First-principles data

With r2SCAN+rVV10, we obtain for monoclinic HfZrO₄(001) [ferroelectric hafnia (100)] with a tetragonal Ca₂ZnN₂(001) overlayer a separation work of 1.60 J m-2, a shortest interatomic distance across the interface of 2.24 Å and an interfacial dipole energy of -2.94 eV.

Calculations on rhombohedral RbYS₂(101̄4) with an orthorhombic Ca₂SiO₄(010) overlayer with r2SCAN+rVV10 yield a separation work of 0.891 J m-2, a shortest interatomic distance across the interface of 2.18 Å and an interfacial dipole energy of -0.637 eV.

With r2SCAN+rVV10, we obtain for hexagonal Li₃As(0001) with a rhombohedral Ga₂O₃(0001) overlayer a separation work of 1.75 J m-2, a shortest interatomic distance across the interface of 1.87 Å and an interfacial dipole energy of 1.56 eV.

Calculations on tetragonal CoPt(101) with a hexagonal MoP(101̄0) overlayer with r2SCAN+rVV10 yield a separation work of 3.50 J m-2, a shortest interatomic distance across the interface of 2.21 Å and a contact potential difference of 0.309 eV.